Simulation summary

In experiments on unstrained FePd (CuAuI type, P4/mmm), the ordered moment is 2.85 μB (for Fe). LDA predicts that FePd in R-3m (-3% biaxial strain in the (0001) plane) has a DOS within ~0.2 eV of E_F of 0.785 states/eV per atom, a mean Fermi velocity ⟨v_F⟩ of 4.319 10⁵ m/s, a spin polarization ratio near the Fermi energy of -48.60 % and a largest local magnetic moment (spin contribution) of 2.693 Bohr magnetons.